First-principles data

| Crystal | Symmetry | System | Functional | Remark | Result |
|---|---|---|---|---|---|
| gas-phase reaction Zr(N(CH3)2)4 + SiH3NHSiH3 → Zr(N(SiH3)2)(N(CH3)2)3 + HN(CH3)2 | - | second reactant: a molecular model of an imide bridge; surface modeled: silicon nitride | PBE0-D3(BJ)//ωB97X-D3(BJ) | not checked against measurements | ΔH‡(298 K) relative to separated reactants on the singlet surface -18.7 kJ mol⁻¹ |
| ordered Ga0.125Al0.875N | Cm, monoclinic | boron-for-gallium substitution, atomically ordered alloy | hybrid DFT (HSE06) | - | shortest B–N separation, defect charge 0 1.66 Å; displacement of B from the lattice site in charge state 0 0.02 Å |
| atomic H adsorbed on Ni/Si-terminated NiSi(111) precovered with 1.3 (Cp) per nm² | - | lateral cell area: 1.54 nm² | RPBE//rev-vdW-DF2 | the same calculation in rev-vdW-DF2 missed its lab check on clean surfaces; the clean surface's cell may differ in width | change in adsorption energy relative to the clean surface (positive = weaker binding) -0.09 eV |
| a-In-Ga-O (cation ratio In:Ga = 2:1) | - | Ga atom (bonded to 4 O; 2.72 Å from the defect) at an O vacancy holding one H (charge +1; as H on metal; the missing O was bonded to 2 In and 1 Ga; nearest metals In at 2.0 Å, In at 2.1 Å, Ga at 2.8 Å, In at 3.1 Å and Ga at 3.2 Å) | DFT (r2SCAN) | not checked against measurements; a learned potential made the glass; includes a lasting rearrangement of the glass; without the cell's charged background, about 0.2 eV higher per unit of positive charge; with the core hole its sign may differ | initial-state contribution to the Ga 1s binding energy shift from the average over Ga atoms in the defect-free film 0.37 eV; defect-induced initial-state shift in the Ga 1s binding energy of the same atom 0.27 eV |
| single Al atom on suspended 1H-MoS2 monolayer with a 21.8° 5-7 tilt grain boundary having Mo-Mo bonds | - | - | rev-vdW-DF2 on r2SCAN+rVV10 geometries | the same calculation in r2SCAN+rVV10 missed its lab check; the top is a crossing of two electronic states | transition-state energy relative to the isolated atom, for passage through the sheet -3.18 eV; relative energy of the pass-through transition state (zero: adatom on pristine sheet) -1.68 eV |
| gaseous BH(NH2)⁻ | - | singlet, anion of: amidohydridoboron | ωB97X-D3(BJ) | more diffuse functions might bind the anion more; the ion is at best metastable | center-to-ligand B-H separation 1.244 Å; B–N distance 1.436 Å; angle subtended at B by H and N 107 degrees |
| pristine p(2×2) Si(100) with tilted dimers versus an amorphous Al2O3 surface with a coverage of 7.2 OH per nm² | - | initial uptake of SiH3Cl with no inhibitor, gas-phase precursor at a pressure of 10 Pa | transition-state theory on rev-vdW-DF2//r2SCAN+rVV10 (no better than guessing on published processes) | this method missed its lab check on sticking probabilities; first steps on ideal surfaces, not a film's selectivity; one patch of a glass that a learned potential made; the slab has a lower form; this approach missed its lab check on selectivity; uptake on Al2O3 may be too high | base-10 logarithm of the relative uptake rate on bare silicon versus Al2O3 at 400 °C 1.9; base-10 logarithm of the relative uptake rate on bare silicon versus Al2O3 at 500 °C 1.6 |
| A-lanthanum oxide | - | oxygen divacancy, charge +1, spin 1/2, on the O site with 6 La at a mean 2.73 Å and the O site with 4 La at a mean 2.39 Å, about Cs symmetry, nucleus: O with 6 La at 2.55 to 2.80 Å, 6.18 Å from the atom with the most spin, mean of 2 alike | hybrid DFT (HSE06) | - | p-orbital spin population in the atom's PAW sphere 0.003 electrons |
| reaction cyclo[CH(Si)CHCHCHCH]* → (Cp)* + Si* on Si-terminated NiSi2(111) | - | - | optB88-vdW//rev-vdW-DF2 | the same calculation in rev-vdW-DF2 missed its lab check | forward barrier E_a,fwd, referenced to the adsorbed reactant 0.81 eV |
| neutral O atom interacting with a neutral Pd atom in vacuum | - | pair energy minus the sum of the isolated-atom energies, lowest state found | scalar-relativistic r2SCAN | not checked against measurements | potential energy of interaction with the atoms 0.2 Å apart 6996.0 eV; potential energy of interaction with the atoms 0.25 Å apart 4349.0 eV; potential energy of interaction with the atoms 0.3 Å apart 2832.2 eV; potential energy of interaction with the atoms 0.35 Å apart 1931.4 eV; potential energy of interaction with the atoms 0.4 Å apart 1372.7 eV; potential energy of interaction with the atoms 0.45 Å apart 1004.0 eV |
| methyl-terminated OSG (SiCOH) with Me/Si = 1.0 (Si22C22O33H66 cell) | - | reaction Si-CH3 + H2O → Si-OH + CH4 of one molecule with one Si-CH3 bond, one site picked for a low-lying TS, d(Si–C) = 1.84 Å, attacked Si bound to 3 O + 1 C, leaving C to 3 H + 1 Si, ∠Si–C–X = 111°, 111°, 112° | r2SCAN on r2SCAN+rVV10 geometries | not checked against measurements; the glass is a bond-switching model | energy of the molecular precursor state relative to the gas-phase molecule plus the empty glass -0.27 eV |
| single interstitial Ir atom in a-W36Si14N50 | - | relaxation started from the biggest holes in the network, averaged over sites | DFT (r2SCAN) | not checked against measurements; a learned potential made the glass; the glass settled further at some sites | solution energy referenced to bulk Ir 0.63 eV |
| gaseous W(CO)4(OH2)⁻ | - | doublet, anion of: aquatetracarbonyltungsten | ωB97X-D3(BJ) | - | Hirshfeld charge on W -0.06 e; least positive net Hirshfeld charge on one coordinated CO -0.31 e; most positive Hirshfeld charge on a single CO ligand -0.26 e; Hirshfeld charge on the aqua ligand 0.17 e; spin population (Hirshfeld) of the tungsten atom 0.40; minimum Hirshfeld spin population of an individual coordinated CO -0.04 |
| Ge(110):H with one H on every atop site | - | band of the Ge-H stretch of GeH bonded to three Ge (12 modes per cell), A_cell = 1.4 nm² | DFT (PBEsol) | - | d_avg of the bonds involved in the stretching mode 1.552 Å |
| neutral Ge atom interacting with a neutral W atom in vacuum | - | pair energy minus the sum of the isolated-atom energies, lowest state found | scalar-relativistic Hartree-Fock | not checked against measurements; lacks spin-orbit coupling, which matters here | potential energy of interaction with the atoms 1 Å apart 183.4 eV; potential energy of interaction with the atoms 1.1 Å apart 117.7 eV; potential energy of interaction with the atoms 1.2 Å apart 76.90 eV; potential energy of interaction with the atoms 1.3 Å apart 50.12 eV; potential energy of interaction with the atoms 1.4 Å apart 32.62 eV; potential energy of interaction with the atoms 1.5 Å apart 21.26 eV |
| α-AlF3 (01-12) surface with one additional AlF3 unit on it | - | reaction Al(CH3)3* → Al(CH3)3(g) at the added Al atom (originally bonded to 5 F), A = 1.92 nm² per surface cell | ωB97M-V//r2SCAN+rVV10 | not checked against measurements; a state may be metastable | etch product desorption energy 2.01 eV |
| freestanding corundum-type Al2O3 (α phase, R-3c) nanosheet with (11-20) faces and a thickness of 6 cation layers | - | top and bottom surfaces each with 2 NH3 added per 36 Å², Miller indices of the 4.8 × 4.8 × 13.0 Å cell | r2SCAN+rVV10 | not checked against measurements | surface energy (mean of both faces, relative to the crystal and free NH3 at 0 K) 0.95 J/m^2; total energy minus the energies of α-phase bulk (corundum, R-3c) and isolated NH3 at 0 K 175.3 meV per cation; ΔE_ads per NH3 vs. the bare slab (exothermic if negative) -1.759 eV |
| AlN (aluminum nitride) | P6_3mc, hexagonal | ordered substitutional alloy with Ca occupying 1/8 of the Al sites, wurtzite structure, neutral Al7CaN8 cell of symmetry Cm, in shear on (10-10) along [-12-10], other stresses relaxed | DFT (r2SCAN) | not checked against measurements; the cell distorts with no load, and only one orientation of that was followed; earlier instabilities weren't tested | ideal shear strength (first maximum of the true stress) 12.1 GPa; shear strain (engineering) at peak stress 21 %; relative change in ideal shear strength τ_max vs. the pure host -39.1 % |
| 4H-silicon carbide | P6_3mc, hexagonal | oxygen-for-carbon substitution, 4H, C(h) site, q = +2 | r2SCAN + T-matrix | not checked against measurements; the defect's scattering is probably a little low; a weak resonance can come from the cell's size | resonance frequency for phonon scattering 5.6 THz |
| [Pd(NH2OH)(H2O)3]2+ (solvent: water) | - | square planar, singlet, ligand bound by 1 amine N, protonated at O on N; ligand, in any protonation state: hydroxylamine | B3LYP-D4/C-PCM with 12 explicit outer waters | a structure keeps a stray imaginary mode | d_av(Pd–N_amine) 2.012 Å; average palladium–water bond length 2.066 Å; number of hydrogen bonds donated to outer-sphere water molecules 8; number of solute–outer water hydrogen bonds with the solute as acceptor 3 |
| the gas-phase reaction BaCp2 → BaCp + Cp | - | - | ωB97M(2)//PBE0-D3(BJ) | not checked against measurements | enthalpy of bond dissociation at 298 K 375.0 kJ mol⁻¹ |
| a-InGaZnO4 cooled at a rate of 3 × 10¹² K/s | - | O atom (bonded to 2 In, 1 Ga and 1 Zn; 3.17 Å from the defect) at interstitial H (charge +1; as a hydroxyl; nearest metals Zn at 2.4 Å, In at 2.7 Å, Zn at 2.9 Å, Ga at 3.0 Å and Zn at 3.0 Å) | LAK on r2SCAN geometries | such values missed their lab check; a learned potential made the glass; includes a lasting rearrangement of the glass | ¹⁷O quadrupole coupling C_Q (eQV_zz/h) 3.86 MHz |
| H-transfer step from adsorbed CH2NH to the Rh(111) surface, CH2NH* → CH2N* + H* | - | - | harmonic transition-state theory on RPBE//rev-vdW-DF2 | - | log10 of the forward rate constant in s⁻¹ at 200 °C 3.3; log10 of the forward rate constant in s⁻¹ at 300 °C 5.1; log10 of the forward rate constant in s⁻¹ at 400 °C 6.4; log10 of the reverse rate constant in s⁻¹ at 300 °C, per site at unit coverages 2.6; common logarithm of the reaction probability per molecule striking the surface from the gas at 300 °C -6.1 |
| ordered Mg0.5Cd0.5Ag | Fm-3m, cubic | r2SCAN lattice parameters and atomic positions | r2SCAN with spin–orbit coupling | - | Sharvin conductance per unit area through the (001) plane 0.796 ×10¹⁵ S/m²; Sharvin conductance per unit area through the (110) plane 0.781 ×10¹⁵ S/m²; Sharvin conductance per unit area through the (111) plane 0.821 ×10¹⁵ S/m² |
| O-deficient, Sr-doped monoclinic ZrO2 (P21/c), 6.25% of cation sites holding Sr and 3.12% of O sites empty for charge neutrality | - | coherent with the (001) plane of the polar phase at +2% biaxial strain, in its own most stable orientation, one SQS supercell (Zr30Sr2O62) | DFT (PBEsol) | not checked against measurements | minimum pseudocubic lattice parameter 5.158 Å; intermediate edge length of the pseudocubic cell 5.170 Å; longest pseudocubic lattice parameter 5.384 Å |
| a-InGaZnO (In:Ga:Zn = 2:2:1) | - | O atom (bonded to 3 In and 1 Zn at 2.15 to 2.23 Å), sample 7, generated by quenching, no defect introduced | HSE06 on r2SCAN geometries | such values missed their lab check; a learned potential made the glass | ¹⁷O quadrupole coupling C_Q (eQV_zz/h) 2.25 MHz |
| gaseous SnCl(OiPr) | - | name: chloro(isopropoxo)tin | ωB97M-V//ωB97X-D3(BJ) | not checked against measurements | IE_ad 9.07 eV |
| bare C54-TiSi2(001) | - | reaction MoO2Cl2 → MoO2Cl* + Cl* at a full inhibitor layer of acetylacetone (enol) (bound by Hacac → C5H7O2* + H*; 2.6 per nm²), 1.57 nm² cell, gas at 10 Pa | transition-state theory on r2SCAN+rVV10 | not checked against measurements; from a constrained structure, not a true saddle; other bonds change too; the inhibitors move aside, over an unknown barrier; the slab has a lower form; the top may be a constrained point on the way into the layer; with estimated vibrations | log10 of the reverse rate constant in s⁻¹ at 400 °C 6.3 |
| tetragonal (P42/nmc) HfO2 with Yb on 12.5% of the cation sites and compensating vacancies on 3.12% of the O sites | - | stress-free, one quasi-random Hf28Yb4O62 cell | DFT (r2SCAN) | not checked against measurements; the tetragonal cell is distorted, and is tetragonal only on average | minimum pseudocubic lattice parameter 5.115 Å; intermediate edge length of the pseudocubic cell 5.117 Å; longest pseudocubic lattice parameter 5.123 Å |
| aqueous conversion of [Cu(NH2OH)2(H2O)]⁺ (T-shaped, singlet, ligand bound by 2 amine N, protonated at O on N ×2) to [Cu(NH2OH)2]⁺ (linear, singlet, ligand bound by 2 amine N, protonated at O on N ×2) | - | balanced by liquid water; ligand, in any protonation state: hydroxylamine | LC-ωPBE-D3(BJ)/SMD//B3LYP-D4 with no outer waters | not checked against measurements | change in standard Gibbs free energy at 25 °C 2.4 kJ mol⁻¹ |
| gallium antimonide-I | - | carbon-for-gallium substitution | DD-RSH-CAM | an unsure finite-size correction; a lower state may be missing; spin-orbit coupling matters here, and is left out; this method missed its lab check | charge-state transition level (+/0) referenced to the VBM 0.39 eV; charge-state transition level (+/0) under the CBM 0.62 eV; charge-state transition level (0/-) referenced to the VBM 0.66 eV; charge-state transition level (0/-) under the CBM 0.35 eV |
| bare W(110) | - | ordered monolayer of the alkyne C14H26 (R-C≡CH → RCC* + ½ H2, R = dodecyl), 4.04 molecules per nm², 2 per cell | rev-vdW-DF2 | this kind of calculation missed its lab check | monolayer thickness (top atom of the uncoated surface to top atom of the molecules, excluding H) 13.2 Å |